r²SCAN+rVV10 gives the reaction Hf(NMe2)4 → C8H23HfN4* + H* (by C-H scission; Hf(NMe2)4 = tetrakis(dimethylamido)hafnium) at a full inhibitor layer of methanethiol (bound by MeSH → CH3S* + ½ H2; 6.3 per nm²), less one molecule per cell, on bare Ru(0001) (1.57 nm² cell) (remark: the inhibitors move aside, over an unknown barrier) a Bader charge of the reacting Ru atom at the transition state of 0.09 e, a Bader charge of the reacting C atom at the transition state of 0.27 e and a Bader charge of the reacting H atom at the transition state of -0.07 e.